interstitial H in amorphous Ga2O3, mean over samples, Fermi level at the conduction band minimum, against ½H2 | DFT-r2SCAN (remark: a learned potential made the glass; the activation energy is too high, to judge by measurements) | sum of the lowest formation energy and the long-range migration barrier, charge +1 0.94 eV
oxygen vacancy in amorphous In–Ga–Zn–O (In:Ga:Zn = 2:3:1), 174-atom model no. 5, EF = E_CBM, chemical potential from ½O2 | DFT-r2SCAN (remark: a learned potential made the glass; not checked against measurements) | sum of the lowest formation energy and the long-range migration barrier, charge +2 3.33 eV